Calculated properties

| formula | system | functional | remark | electric quadrupole coupling constant C_Q of the O-17 nucleus [MHz] |
|---|---|---|---|---|
| melt-quenched amorphous InGaZnO₄ (quench rate 3 K/ps) | O atom (bonded to 4 Zn; 3.95 Å from the defect) at an O vacancy (charge +2; the missing O was bonded to 2 In, 1 Ga and 1 Zn; nearest metals In at 2.0 Å, Zn at 2.1 Å, Ga at 2.3 Å, In at 2.8 Å and In at 2.8 Å) | HSE06 on r2SCAN geometries | such values missed their lab check; a learned potential made the glass; includes a lasting rearrangement of the glass | 1.45 |